First-principles data

DFT (r2SCAN) run on orthorhombic BaCu4As2 (Cmmm, no. 65), +2.4% biaxial strain in (100), no Poisson relaxation finished: electronic DOS in a window of about ±0.2 eV centered on the Fermi energy = 0.360 states/eV per atom, average in-plane stress (σ_xx + σ_yy)/2 (tensile > 0) = 3.458 GPa
DFT (LDA) run on orthorhombic VSi2 (Fddd, no. 70), -1.5% biaxial strain parallel to (100) finished: electronic DOS in a window of about ±0.2 eV centered on the Fermi energy = 0.503 states/eV per atom
hybrid DFT (HSE06) run on hexagonal Nb3Ti3Ge2Si (P-62m, no. 189) finished: electronic DOS in a window of about ±0.2 eV centered on the Fermi energy = 0.387 states/eV per atom
LDA+SOC run on cubic Ag7Pt (Fm-3m, no. 225) finished: electronic DOS in a window of about ±0.2 eV centered on the Fermi energy = 0.244 states/eV per atom